PBE+D3(BJ) run on MoNbS2Se2 (P-6m2), Cl substituting for Se, 1 in 8 finished: energy of substitution = -1.17 eV
PBE run on As₂In₃Sb (Pm), Si_{In} (site 3 of 6), 1 in 12 (remark: doubtful) finished: energy of substitution = 1.08 eV